With r2SCAN with semicore states, we obtain for an In atom (bonded to 5 O at 2.10 to 2.30 Å) in underdense amorphous InGaZnO₄ of density 5.53 g/cm³ (quenched sample no. 7, free of defects) (remark: such values missed their lab check, which had only other elements; a learned potential made the glass) a C_Q(¹¹⁵In) of 151 MHz.